With r2SCAN+rVV10, we obtain for a surface Ru atom (bonded to 9 Ru, and to O of the adsorbate; 1.2 Å below the adsorbate-free surface's top heavy atom) beside intact adsorbed EtOH on Ru(0001), with a quarter layer of O in hcp hollows (2×2) (coverage 0.99 per nm²) a shortest bond length Ru-Ru of 2.57 Å, a longest bond length Ru-Ru of 2.72 Å and a bond length Ru-O (to the adsorbate) of 2.21 Å.